DFT results

| formula | case | theory | remark | zirconium–silicon separation (3 closest Si atoms neighbouring Zr or its initial position) [Å] | spring constant for stretching between zirconium and each of the 3 closest silicon atoms adjacent to it or to its initial position [eV/Å²] | zirconium–carbon separation (3 closest C atoms neighbouring Zr or its initial position) [Å] | spring constant for stretching between zirconium and each of the 3 closest carbon atoms adjacent to it or to its initial position [eV/Å²] | zirconium–silicon separation for the 4th closest Si in the combined coordination environment of Zr and its unrelaxed site [Å] | Zr–Si bond-stretching force constant (4th closest Si atom among the neighbours of Zr and of its original site) [eV/Å²] |
|---|---|---|---|---|---|---|---|---|---|
| zincblende silicon carbide | Zr atom occupying a C lattice site, neutral, Zr relaxed off the site, like an interstitial beside a vacancy | HSE06 | from a small supercell, whose images affect the defect strongly | 2.34 | 16.4 | 2.36 | 6.2 | 2.73 | 5.4 |